Computed values

m-HfO2 (001) slab in vacuum (P21/c, 6 cation layers), clean surface, 1×2 supercell
functional: r2SCAN+rVV10
remark: the same calculation in HSE06 missed its lab check; the k-mesh can miss a band edge
ionisation energy (from the bulk band edge, mean of both faces): 8.06 eV

thin melt-and-quench TiN overlayer on the (010) surface of MnP-type NiSi, layer coverage 44 nm⁻², mean over 2 configurations, surface supercell area 114 Å²
functional: r2SCAN + Boltzmann transport
remark: this method missed its lab check on pure metals; a learned potential made the layer; so thin a layer can crystallize, which makes the result depend on the cell; a lower electronic state was found but not used
diffuseness 1 - p of electron scattering (share of drift momentum lost, 0 if specular): 0.907
added resistivity times thickness per surface of a thick film (averaged over current directions): 19.67 μΩ cm nm
added resistivity times thickness per surface of a thick film (current along [100]): 15.40 μΩ cm nm
added resistivity times thickness per surface of a thick film (current along [001]): 23.93 μΩ cm nm

single Co adatom on a 1-ML pseudomorphic W overlayer on Ru(0001)
functional: transition-state theory on r2SCAN+rVV10
remark: not checked against measurements; functionals disagree on its spin; the added element's arrangement is assumed
rate per path of hopping in the easiest direction (25 °C): 3.4e+10 s⁻¹
rate per path of hopping in the easiest direction (100 °C): 8.1e+10 s⁻¹

zinc-blende carborundum, In_i migration, path: the lowest for long-range travel, charge +3
functional: r²SCAN
remark: not checked against measurements
migration barrier: 3.59 eV
migration volume (positive if pressure raises the barrier): 2.5 Å³
slope of the migration barrier with tensile biaxial strain in the (001) plane (minimum over orientations): -143 meV/%
slope of the migration barrier with tensile biaxial strain in the (001) plane (maximum over orientations): -1 meV/%
slope of the migration barrier with tensile strain under uniaxial stress along [110] (minimum over orientations): -182 meV/%
slope of the migration barrier with tensile strain under uniaxial stress along [110] (maximum over orientations): 76 meV/%

gaseous GeCl3(NMe2), name: trichloro(dimethylamino)germane
functional: binary-encounter-Bethe (BEB) theory on Hartree-Fock orbitals with an ωB97M-V threshold
remark: not checked against measurements
peak total electron-impact ionization cross section: 18.9 Å²
electron energy at the peak of the ionization cross section: 74 eV

rutile TiO2 with 1 Mg for Ti and 1 O vacancy in 8 formula units, lowest arrangement found, (110) film clamped to the lattice of IrO2, space group Cm, the ideal rutile cell's axes a ≤ b, single domain at 0 K and fixed strain
functional: GGA-PBEsol
remark: the same calculation in r2SCAN+rVV10 missed its lab check; functionals disagree on whether it's polar; for one orientation of the dopants; the cell is polar, so this may be a frozen ferroelectric's response; its symmetry isn't settled; undoped rutile TiO2 comes out much too soft
lowest principal static permittivity: 48.3
middle principal static permittivity: 75.0
lower bound on the highest principal static permittivity: 84

NbAl3 (I4/mmm), cleavage on the (001) plane, D022 structure, cut between atomic planes 2.14 Å apart, with Al outermost on one side and Nb and Al on the other
functional: r²SCAN
traction (at a rigid opening of 0.15 Å): 14.2 GPa
traction (at a rigid opening of 0.3 Å): 23.1 GPa
traction (at a rigid opening of 0.45 Å): 27.9 GPa
traction (at a rigid opening of 0.6 Å): 29.8 GPa
traction (at a rigid opening of 0.66 Å): 30.0 GPa
traction (at a rigid opening of 0.8 Å): 29.3 GPa

Σ3 asymmetric tilt GB in fcc Cu, (33-1) plane of one grain facing (1 1 13) of the other, tilt axis [1-10]
functional: RPBE
remark: the same calculation in r2SCAN missed its lab check
grain boundary energy: 0.467 J/m²

an isolated pair of neutral Na and Fe atoms, lowest electronic state found
functional: scalar-relativistic r2SCAN
energy of the next electron configuration found above the lowest (1.3 Å apart): 0.07 eV
energy of the next electron configuration found above the lowest (1.4 Å apart): 0.06 eV
energy of the next electron configuration found above the lowest (1.5 Å apart): 0.18 eV
energy of the next electron configuration found above the lowest (1.6 Å apart): 0.23 eV
energy of the next electron configuration found above the lowest (1.8 Å apart): 0.22 eV
energy of the next electron configuration found above the lowest (2 Å apart): 0.14 eV

otherwise H-covered Si(110), reaction Si3H8(g) → Si3H7* + H* (dissociative adsorption) at two bonded surface atoms (bare Si and bare Si), 1.25 nm² cell
functional: transition-state theory on rev-vdW-DF2//r2SCAN+rVV10
remark: r2SCAN+rVV10 missed its lab check on barriers
log10 of the rate of crossing the barrier in s⁻¹ (from the gas at 1 Torr, per free site, 400 °C): 1.1
log10 of the rate of crossing the barrier in s⁻¹ (from the gas at 1 Torr, per free site, 600 °C): 0.9
log10 of the rate of crossing the barrier in s⁻¹ (from the gas at 1 Torr, per free site, 800 °C): 0.9
log10 of the rate of crossing the barrier in s⁻¹ (from the gas at 1 Torr, per free site, 1000 °C): 0.8
log10 of the rate constant of crossing the barrier in s⁻¹ (from the adsorbed state, 400 °C): 8.8
log10 of the rate constant of crossing the barrier in s⁻¹ (from the adsorbed state, 600 °C): 9.5

CH3CCH adsorbed on Ni(111)
functional: RPBE//rev-vdW-DF2
remark: the same calculation in rev-vdW-DF2 missed its lab check on binding energies
harmonic free energy of adsorption at 10 Pa (200 °C): -0.40 eV
harmonic free energy of adsorption at 10 Pa (300 °C): -0.13 eV
harmonic free energy of adsorption at 10 Pa (400 °C): 0.12 eV

surface reaction IrF2(ads) + H(ads) → IrF(ads) + HF(ads) on Ir(211)
functional: harmonic transition-state theory on optB88-vdW//rev-vdW-DF2
remark: the same calculation in rev-vdW-DF2 missed its lab check on barriers
log10 of the forward rate constant in s⁻¹ (200 °C, per site at unit coverages): 6.6
log10 of the forward rate constant in s⁻¹ (300 °C, per site at unit coverages): 7.7
log10 of the forward rate constant in s⁻¹ (400 °C, per site at unit coverages): 8.5
log10 of the backward rate constant in s⁻¹ (300 °C, per site at unit coverages): 7.1

amorphous InGaZnO4, Ga atom (bonded to 4 O at 1.83 to 1.89 Å), defect-free, quenched sample 3
functional: r2SCAN with semicore states
remark: such values missed their lab check; a learned potential made the glass
quadrupole coupling C_Q of ⁷¹Ga: 20.1 MHz

bare (0001) surface of α-Al2O3, Al atom (in CH3Al; bonded to C, and to 3 O of the surface) of reacted AlHMe2 (split into CH3Al (on O), H (on Al) and CH3 (on Al)), at a coverage of 0.73/nm²
functional: r2SCAN on r2SCAN+rVV10 geometries
remark: other products may be lower
Bader charge of Al (ground state): 2.39 e
Bader charge of Al (with the core hole, counting its charge): 2.65 e
adsorbate's gain of Bader electrons with the core hole (which overstates the charge transfer): 0.35

clean (100) surface of TiN, reaction [C4H9S]* + HfCl4 → Cl* + [C4H9S]HfCl3 at a full inhibitor layer of butanethiol (bound by BuSH → C4H9S* + ½ H2; 5.6 per nm²), less one molecule per cell,, 1.78 nm² supercell, gas pressure 10 Pa
functional: transition-state theory on optB88-vdW//r2SCAN+rVV10
remark: not checked against measurements; in the adsorbed product the ligand only bridges to the surface; other bonds change too; the reference layer relaxed to a lower form; the separated products may be too high; with estimated vibrations
Arrhenius activation energy of desorption of the gaseous product (250 °C): 1.01 eV
log10 of the rate constant of desorption of the gaseous product in s⁻¹ (250 °C): 10.7

gold (Fm-3m), Sn solute–vacancy exchange jump into a neighboring Au site, hop length 2.92 Å, hop vector (0, 0.5, 0.5) in units of the lattice vectors a, b, c
functional: LAK + a wind-force scattering model
remark: the same calculation in r2SCAN missed its lab check
electron-wind coefficient K, the wind's effective charge times the resistivity (negative if pushed along the electron flow) (current along the jump): -366 μΩ cm

reaction CH3Cl* → CH3* + Cl* on Si-terminated ZrSi2(021) (axes c < a < b)
functional: rev-vdW-DF2
C-Cl distance in the transition state (breaking bond): 2.35 Å
magnitude of the transition state's imaginary frequency (rigid slab): 318 cm-1
net Bader charge on the adsorbate in the transition state: -0.46 e
zero-point correction to the forward barrier: -0.11 eV

the gas-phase dissociative ionization e⁻ + TaOCl2 → TaCl2⁺ + O + 2 e⁻
functional: PBE0-D3(BJ)//ωB97X-D3(BJ)
remark: not checked against measurements
thermochemical threshold energy at 0 K: 15.66 eV

H at the Σ11 (332)[1-10] symmetric tilt grain boundary in bcc Mo, 1.07 solute atoms per nm²
functional: RPBE
remark: the same calculation in r2SCAN missed its lab check
segregation energy from its most stable site in bulk Mo (negative if bound) (most stable site): -0.77 eV

AlN, layered hexagonal, buckling suppressed by constraint, In dopant on 8.33% of cation sites, +3% biaxial strain relative to the wurtzite phase's (0001) plane, one Al44In4N48 SQS cell
functional: r2SCAN+rVV10
remark: not checked against measurements
energy relative to the wurtzite film: 258.9 meV per formula unit

wurtzite AlN (P63mc), Si on N's site, net spin 3 μB at charge +2 and 2 μB at charge +1
functional: r²SCAN
remark: the spin is unsure; such values missed their lab check
emission width at 0 K (electron capture at charge +2): 0.50 eV

gas-phase reaction RuO4 + Si(OH)3(Si(OH)3) → RuO2(OSi(OH)3)2, second reactant: a molecular model of an oxygen vacancy, which is an Si-Si bond; surface modeled: silica
functional: ωB97X-D3(BJ)
Si-Si distance (broken bond, in the product): 3.97 Å
Si-Si Mayer bond order (broken bond, in the product): 0.00
Si-O distance (shorter new bond in the product): 1.65 Å
Si-O Mayer bond order (shorter new bond in the product): 0.99
Si-O distance (longer new bond in the product): 1.66 Å
Si-O Mayer bond order (longer new bond in the product): 1.05

titanium disilicide (Fddd), suspended 0.57 nm diameter [010]-oriented nanowire, bulk lattice parameters ordered a < b < c, periodic unit Ti5Si10 with 15 atoms
functional: r²SCAN
remark: this method missed its lab check on elements' work functions; partly reconstructed from the ideal cut; counted from a Fermi level inside its gap
work function: 4.47 eV

an isolated pair of neutral Ge and Kr atoms, lowest electronic state found, positive if the Kr end is positive
functional: scalar-relativistic r2SCAN
dipole moment (2 Å apart): 3.69 D
dipole moment (2.2 Å apart): 3.09 D
dipole moment (2.4 Å apart): 2.51 D
dipole moment (2.6 Å apart): 1.98 D
dipole moment (2.8 Å apart): 1.51 D